First-principles data

(101)-oriented KGaTe₂ surface (I-42d, #122)
functional: r2SCAN+rVV10
surface energy γ: 0.34 J/m²

(021)-oriented Li₂B₂Se₅ surface (Cmcm, #63)
functional: r2SCAN+rVV10
surface energy γ: 0.24 J/m²